DFT results

one N2 molecule on free-standing graphene with a divacancy by r2SCAN+rVV10 (remark: r2SCAN+rVV10 missed its lab check on the few such cases measured; bonds of the sheet break open; one such state, which may not be the lowest) => energy relative to the free gas (chemisorbed) -5.15 eV
single Ne atom interacting with a free-standing graphene sheet with one C vacancy by HSE06-D3(BJ) on r2SCAN+rVV10 geometries (remark: r2SCAN+rVV10 missed its lab check on the few such cases measured; a lower path may be missing; partly strain, at r2SCAN+rVV10's lattice constant) => energy relative to the free gas (at the transition state for passing through) 7.03 eV, barrier to pass through the sheet from its physisorption well 7.06 eV
single O2 molecule on unsupported monolayer h-BN with a naphthalene-shaped ten-atom nanopore whose 8 edge atoms are singly H-passivated, the relaxed defect's two sides differ, and one is called the upper by HSE06-D3(BJ) on r2SCAN+rVV10 geometries (remark: r2SCAN+rVV10 missed its lab check on the few such cases measured; bonds of the sheet break open; the molecule pulls one of the sheet's atoms from its place; one such state, which may not be the lowest) => energy relative to the free gas (chemisorbed) -2.04 eV